Calculated properties

We ran a mean-field microkinetic model on optB88-vdW//rev-vdW-DF2 (worse than guessing on published processes) on thermal ALD of RuAl on Al-terminated RuAl(100) from RuCp2, then Al(N(CH3)2)3, then H2 (doses: 10 Pa for 2 s then 100 Pa for 10 s then 100 Pa for 10 s, with 5 s purges) (remark: this model missed its lab check; the model has no sink for the precursor's carbon, so any that stays limits growth; the cycles deposit an excess of the co-reactant's metal, off the film's composition, with solid C favoured; the co-reactant alone keeps depositing its own metal) and found that its net Al growth per cycle (400 °C) is 4000 atoms/nm² and its net Ru growth per cycle (400 °C) is 0.17 atoms/nm².
When NH₄⁺-assisted cleavage by F⁻ of the Si–O bond in a SiF₃-OSiH₃ cluster representing SiO₂ in water (extra explicit H2O: 3, etchant: 1 mol/L, preassociated, mechanism: associative) is calculated with r²SCAN-D4/SMD//B3LYP-D4 (remark: this method missed its lab check), the Gibbs energy of the reactant complex relative to the separated reactants (25 °C) is 28.4 kJ/mol, the Gibbs energy of the first intermediate relative to the separated reactants (adduct, 25 °C) is -27.9 kJ/mol, the Gibbs energy of the second transition state relative to the separated reactants (Si-O forms, 25 °C) is -12.1 kJ/mol, the Gibbs energy of the second intermediate relative to the separated reactants (adduct, 25 °C) is -27.1 kJ/mol, the Gibbs energy of the third transition state relative to the separated reactants (3 H transfers, 25 °C) is -6.9 kJ/mol and the Gibbs energy of the third intermediate relative to the separated reactants (adduct, 25 °C) is -6.2 kJ/mol.
We ran transition-state theory on HSE06-D3(BJ)//r²SCAN+rVV10 on the reaction HfCl4 → HfCl3* + Cl* on clean a-Al₂O₃ surface (cell footprint 1.11 nm², gas pressure set to 10 Pa) (remark: r2SCAN+rVV10 missed its lab check on sticking probabilities; one patch of a glass that a learned potential made) and found that its Arrhenius activation energy of the reaction from the adsorbed state (250 °C) is 0.46 eV, its log10 of the rate constant of the reaction from the adsorbed state in s⁻¹ (250 °C) is 7.7, its log10 of the reverse rate constant in s⁻¹ (250 °C) is 5.8 and its log10 of the forward rate per site in s⁻¹, ignoring the reverse reaction (250 °C) is 4.1.
When a free-standing (011) film of 3 cation layers cut from non-polar orthorhombic (Pbcn) ZrO2 (indexed on a 5.0 × 5.6 × 5.2 Å cell, bare) is calculated with r²SCAN+rVV10 (remark: not checked against measurements; the Pbcn crystal isn't quite a minimum; the film left that phase as it relaxed, and what it became depends on the search), the excess energy per surface area (mean of both faces, relative to the crystal) is 1.621 J/m², the energy relative to the bulk monoclinic (P21/c) phase is 1438.7 meV per cation and the magnitude of the difference between its faces' vacuum levels is 0.00 eV.
We ran DFT (r2SCAN) on an O atom (bonded to 1 In and 2 Ga; to 2 In without the defect; 2.24 Å from the defect) at interstitial H (charge -1; as H on metal; nearest metals In at 1.7 Å, In at 2.0 Å, Ga at 3.2 Å, Ga at 3.5 Å and In at 3.5 Å) in amorphous indium-gallium oxide (1:1 In:Ga) (remark: not checked against measurements; a learned potential made the glass; usually not the lowest form at this charge; includes a lasting rearrangement of the glass; without the cell's charged background, about 0.2 eV higher per unit of positive charge; with the core hole its sign may differ) and found that its initial-state O 1s binding-energy shift (relative to its element's mean in the defect-free film) is -0.89 eV and its initial-state O 1s binding-energy shift (relative to the same atom without the defect) is 0.21 eV.
When Se on S's site in free-standing monolayer 1T-ZrS2 is calculated with r²SCAN+rVV10 + spin-orbit coupling (remark: such values missed their lab check), the transition level above valence band (+2/0) is -0.34 eV, the transition level below conduction band (+2/0) is 1.83 eV and the transition level relative to the vacuum level (+2/0) is -7.10 eV.
We ran ωB97M-V/SMD//B3LYP-D4 on Si-O bond breaking by NH₃(aq) in SiO₂ modeled as a Si(OSiH₃)₂F-OSiH₃ cluster (associative attack at 1 molar etchant, with 3 more water molecules included explicitly) (remark: this method missed its lab check; the vibrations don't confirm a saddle) and found that its electronic energy of the fourth transition state relative to the separated reactants (Si-O breaks) is -16.5 kJ/mol.
When the surface reaction SiF(CH₃)₂_ads → SiFCH₃_ads + CH₃_ads over W(110) is calculated with r²SCAN+rVV10//rev-vdW-DF2 (remark: not checked against measurements), the reaction energy (each species adsorbed separately) is -0.54 eV.